compound; system; theory; Si-O distance (bond to the leaving group) [Å]; magnitude of the imaginary frequency [cm-1]; Si-O distance (forming bond) [Å]; angle between the forming bond and the bond to the leaving group [degrees]
first transition state in the aqueous cleavage of the Si-O bond of Si(OH)F2-OSiH3 (a cluster model of SiO2) by NH2OH (by its O); "3 further explicit waters, etchant at 1 mol/L, associative path; at this point: Si-O forms"; B3LYP-D4/C-PCM; 1.624; 154; 2.288; 84